We ran optB88-vdW//rev-vdW-DF2 on Ti(CH3)Cl3* on Si/Ti-terminated Ti5Si3(0001) (remark: the same calculation in rev-vdW-DF2 missed its lab check; the program warned about an electronic state; some starts fell apart, so it may be short-lived) and found that its surface binding energy of the adsorbate, E_b (negative if bound) is -2.83 eV and its formation energy relative to Ti(s), CH4(g), HCl(g) and H2(g) is -6.00 eV.

When N2(ads) on CH2CHCH2-precovered Ru(0001) with a CH2CHCH2 areal density of 2.9 × 10^14 cm⁻² (lateral cell area: 1.02 nm²) is calculated with rev-vdW-DF2 (remark: this method missed its lab check on clean surfaces), the surface binding energy of the adsorbate, E_b (negative if bound) is -0.77 eV and the change in E_ads with respect to the pristine surface (positive = less strongly bound) is -0.03 eV.

We ran optB88-vdW//rev-vdW-DF2 on Si3H8 adsorbed on Si-terminated CoSi2(111) precovered with 0.7 iPr-dad per nm² (1.49 nm² cell, iPr-dad: 1,4-diisopropyl-1,4-diazabutadiene) (remark: the same calculation in rev-vdW-DF2 missed its lab check on clean surfaces) and found that its surface binding energy of the adsorbate, E_b (negative if bound) is -0.83 eV.

We ran r²SCAN+rVV10//rev-vdW-DF2 on the O3 adsorbate on the Rh(111) slab with a pre-existing adlayer of 1.9 Cp rings/nm² (lateral cell area: 1.57 nm²) (remark: the same calculation in rev-vdW-DF2 missed its lab check on clean surfaces; the energy of spin polarization is rev-vdW-DF2's; includes a transfer of charge that depends on the cell, and is probably overstated; an adsorbed state may be short-lived; only a state on top of the layer, and a chemisorbed one may have been missed; it may split as it lands; the slab's lower magnetic state isn't used) and found that its surface binding energy of the adsorbate, E_b (negative if bound) is -0.92 eV.

We ran rev-vdW-DF2 on MoOCl4(ads) on NH-precovered Mo(321) with a NH areal density of 10.8 × 10^14 cm⁻² (lateral cell area: 1.11 nm²) (remark: this method missed its lab check on clean surfaces; the layer rearranges into a higher form than its reference, and a lower one may exist; a pose with a barely broken bond is lower; an adsorbed state may be short-lived) and found that its surface binding energy of the adsorbate, E_b (negative if bound) is -3.89 eV.

We ran RPBE//rev-vdW-DF2 on CH3N(CH3)CH2C(CH3)O on Al/Ni-terminated NiAl(110) with 6.4 preadsorbed O atoms/nm² (lateral cell area: 0.94 nm²) (remark: the same calculation in rev-vdW-DF2 missed its lab check on clean surfaces; the surface itself rearranges; the layer rearranges into a higher form than its reference, and a lower one may exist; the search may have missed a lower arrangement of the layer) and found that its surface binding energy of the adsorbate, E_b (negative if bound) is -0.11 eV and its change in E_ads with respect to the pristine surface (positive = less strongly bound) is -0.29 eV.

When RuCp2 adsorbed on Al/Ru-terminated RuAl(110) is calculated with rev-vdW-DF2 (remark: this method missed its lab check), the surface binding energy of the adsorbate, E_b (negative if bound) is -0.86 eV and the formation energy E_f with respect to solid ruthenium and gaseous CH4 and H2 is 11.09 eV.

When atomic F adsorbed on Ru/Si-terminated CsCl-type RuSi(110) precovered with 4.1 F per nm² (lateral cell area: 0.97 nm²) is calculated with rev-vdW-DF2 (remark: this method missed its lab check on clean surfaces), the surface binding energy of the adsorbate, E_b (negative if bound) is -4.53 eV and the change in E_ads with respect to the pristine surface (positive = less strongly bound) is 0.18 eV.